Computed values

Task: estimate the r2SCAN meta-GGA result for a dilute Sn solute in WMo [Fd-3m] (remark: it replaces W; with a chemical potential of 0.0 eV for the replaced atom).
Answer: E_sol relative to the pure solute element 1.25 eV

Q: What does r2SCAN meta-GGA give for a dilute Cu dopant in Mo3Co2N [P4132, No. 213] (remark: it replaces Co; with a chemical potential of 0.0 eV for the replaced atom)?
A: The E_sol relative to the pure solute element is -0.03 eV.